DFT results

Cu (space group Fm-3m), ordered alloy with Rh on 1 of 16 Cu sites, neutral Cu15Rh cell of symmetry Im-3m, in tension along [110], other stresses relaxed | r2SCAN | transverse strain perpendicular to the loading direction and to [001] at 1% tensile strain 0.1 % | transverse strain perpendicular to the loading direction and to [001] at 2.5% tensile strain 0.4 % | transverse strain perpendicular to the loading direction and to [001] at 5% tensile strain 0.9 % | transverse strain perpendicular to the loading direction and to [001] at 6.2% tensile strain 1.3 % | transverse strain perpendicular to the loading direction and to [001] at 7.5% tensile strain 1.7 % | transverse strain perpendicular to the loading direction and to [001] at 8.8% tensile strain 2.2 %